formula; case; method; remark; result
Pca2₁ HfO2 with Gd on 12.5% and Nb on 12.5% of the cation sites; stress-free, one quasi-random Hf24Gd4Nb4O64 cell, single domain, axis 1 the long one and 3 along the polarization as counted from fluorite; r2SCAN+rVV10; not checked against measurements; "e33 -1.84 C m⁻²; e31 -2.16 C m⁻²; e32 -1.78 C m⁻²; e15 -0.32 C m⁻²; e24 0.80 C m⁻²"
the reaction SiH3SiH2SiH2* → SiH2SiH2* + SiH3* on Si-terminated PtSi(011) (axes b < a < c); -; optB88-vdW//rev-vdW-DF2; the same calculation in rev-vdW-DF2 missed its lab check; forward activation barrier from the adsorbed reactant 0.61 eV
a-Si3N4 surface at coverages of 4.3 nm⁻² for NH2 and 4.3 nm⁻² for NH; etch step (*N)2(*NH)Si(NH2) + HF(g) + HF(g) → (*N)(*NH)SiF(NH2) + *NH + HF(g) (HF breaking the Si-N back bond (to *N), with a second HF as the proton's relay), at the Si that starts bonded to N at 1.71, N at 1.71, N at 1.81 and N at 1.85 Å, whose 1.81 Å bond breaks, 1.16 nm² cell; r2SCAN+rVV10; "a lower adsorbed state, with the proton already passed, may exist; a proton is already shared or passed in the adsorbed state; one patch of a glass that a learned potential made; one site of one small amorphous model; the surface is metastable, as it has a lower form"; "vibrational zero-point correction to ΔE‡ with respect to the pre-reaction adsorption complex 0.08 eV; ZPE contribution to E_coads of both molecules before reaction 0.15 eV"
gaseous PtCl2(CO); name: carbonyldichloroplatinum; ωB97M-V without VV10//ωB97X-D3(BJ); -; dipole moment μ 0.96 D